wolfram ((001)-plane biaxial strain: -4.5%) was studied in WC, where its DOS near EF (about ±0.2 eV) equals 0.520 states/eV per atom and its mean carrier speed at the Fermi energy equals 8.208 10⁵ m/s. Sc6HgAlC2 [P4/mmm] (-2.25% biaxial strain in the (001) plane) was studied in DFT-LDA, where its DOS near EF (about ±0.2 eV) equals 0.677 states/eV per atom. Sn4Ge3C3 [Imm2, orthorhombic] was studied in DFT (PBE), where its DOS near EF (about ±0.2 eV) equals 0.242 states/eV per atom. Within WC, ordered Hf0.75Zr0.25 [Pmm2, orthorhombic] ((010)-plane biaxial strain: -1.2%) is found to have a DOS near EF (about ±0.2 eV) of 0.851 states/eV per atom and a mean carrier speed at the Fermi energy of 3.130 10⁵ m/s. Within r2SCAN+rVV10, CdSnTe2 [P-6m2, hexagonal] is found to have a DOS near EF (about ±0.2 eV) of 0.228 states/eV per atom. Co2AgAl3 [Cm, monoclinic] (at a pressure of 1.5 GPa) was studied in DFT (PBEsol), where its DOS near EF (about ±0.2 eV) equals 0.535 states/eV per atom. Au2InAs [Pmn21, orthorhombic] (with the lattice vectors of Pt2InAs) was studied in DFT-LDA, where its DOS near EF (about ±0.2 eV) equals 0.305 states/eV per atom. GaZr [P-6m2] was studied in r2SCAN meta-GGA, where its DOS near EF (about ±0.2 eV) equals 1.184 states/eV per atom and its mean carrier speed at the Fermi energy equals 3.425 10⁵ m/s. Within DFT (PBE), CsCl-type CuZr (uniaxially strained by +1.6% along [110], zero transverse strain) is found to have a DOS near EF (about ±0.2 eV) of 1.279 states/eV per atom, a mean carrier speed at the Fermi energy of 2.981 10⁵ m/s, a near-EF spin polarization of -8.81 %, a highest spin moment of any atom of 0.179 μ_B, an E(ε) − E(0) of 2.029 meV atom⁻¹ and an axial stress under uniaxial loading (tensile positive) of 2.544 GPa. zinc-blende FeN [F-43m] (-1.6% uniaxial strain along [110]) was studied in DFT (PBEsol), where its DOS near EF (about ±0.2 eV) equals 0.647 states/eV per atom, its mean carrier speed at the Fermi energy equals 3.680 10⁵ m/s, its E(ε) − E(0) equals 1.748 meV atom⁻¹ and its axial stress under uniaxial loading (tensile positive) equals -3.545 GPa. LaMnFeGe2 [I-4m2, tetragonal] (under uniaxial strain of +1.5% in the [110] direction) was studied in DFT (PBE) (remark: doubtful), where its DOS near EF (about ±0.2 eV) equals 0.661 states/eV per atom, its near-EF spin polarization equals 22.95 %, its highest spin moment of any atom equals 2.903 μ_B, its E(ε) − E(0) equals 1.397 meV atom⁻¹ and its axial stress under uniaxial loading (tensile positive) equals 1.234 GPa. nickel gallium oxide [I4/mmm, tetragonal] was studied in r2SCAN+rVV10, where its DOS near EF (about ±0.2 eV) equals 0.130 states/eV per atom, its near-EF spin polarization equals 63.28 % and its highest spin moment of any atom equals 1.408 μ_B. Within DFT-LDA, CuMnS2 [R-3m, rhombohedral] (remark: not the ground state) is found to have a DOS near EF (about ±0.2 eV) of 0.378 states/eV per atom, a mean carrier speed at the Fermi energy of 4.757 10⁵ m/s, a near-EF spin polarization of 48.80 % and a highest spin moment of any atom of 3.666 μ_B. Within r2SCAN meta-GGA, indium metal [Im-3m, cubic] is found to have a DOS near EF (about ±0.2 eV) of 0.443 states/eV per atom, a mean carrier speed at the Fermi energy of 15.95 10⁵ m/s, a c11 of 36.92 GPa, a c12 of 42.83 GPa and a c44 of 7.29 GPa. Within r2SCAN meta-GGA, InAlNSb [Cm, monoclinic] is found to have a DOS near EF (about ±0.2 eV) of 0.236 states/eV per atom. ordered Ge2.5Si1.5C [R3m, rhombohedral] ((0001)-plane biaxial strain: -3%) was studied in DFT (PBE), where its DOS near EF (about ±0.2 eV) equals 0.167 states/eV per atom.